DFT results

According to r²SCAN, rock-salt SnTe has a lattice parameter along the a axis of 6.371 Å. Measurements on it find a = 6.298 Å (cubic).